Computed values

| Crystal | Space group | Functional | Remark | Enthalpy of mixing ΔH_mix from the Imm2 end members Cd₄ZnSTe₄ and Cd₄ZnSSe₄ [meV/atom] |
|---|---|---|---|---|
| Cd4ZnSTe2Se2 | C2 | LDA | doubtful: it includes the strain energy of another functional's geometry | 6.910 |